Calculations on Pt3Ge2 (Pnma) with DFT-r2SCAN yield a density of states at the Fermi level of 0.30 per eV per atom.

With r2SCAN+rVV10, we obtain for AuBr2CsF (I4/mmm, tetragonal) an effective mass of conduction electrons within the a–b plane of 0.059 m_e.

With DFT-r2SCAN, we obtain for Ir3Zn (C2/m, monoclinic) an imaginary part of the interband dielectric function at 0.5 eV of 93, an imaginary part of the interband dielectric function at 0.75 eV of 98, an imaginary part of the interband dielectric function at 1 eV of 65, an imaginary part of the interband dielectric function at 1.25 eV of 50, an imaginary part of the interband dielectric function at 1.5 eV of 44 and an imaginary part of the interband dielectric function at 2 eV of 35.

With DFT-HSE06, we obtain for TaFeAs (F-43m) a calculated band gap of 1.7 eV.

With DFT-r2SCAN, we obtain for Y2Ir3PdGe4 (P-4m2) a density of states at the Fermi level of 0.44 per eV per atom.

With r2SCAN+U+rVV10 shifted to the HSE06 gap, we obtain for Cl5Cr3F (Cmmm, orthorhombic) a static index of refraction (electronic only) of 1.83, a high-frequency relative permittivity of 3.35, a refractive index at 589 nm of 1.88, a long-wavelength Δn of 0.062, a refractive-index anisotropy at 589 nm of 0.050 and a reciprocal dispersive power of 19.

With r2SCAN+rVV10, we obtain for C2H8Li2N8O8 (C2/c, monoclinic) an elastic tensor component C44 of 6.5 GPa, an elastic tensor component C55 of 25.4 GPa, an elastic tensor component C66 of 17.2 GPa, an elastic tensor component C15 of -28.3 GPa, an elastic tensor component C25 of -9.1 GPa and an elastic tensor component C35 of -3.3 GPa.

With DFT-r2SCAN, we obtain for Ga2Mg3Pt3 (P63/mcm, hexagonal) a density of states at the Fermi level of 0.29 per eV per atom.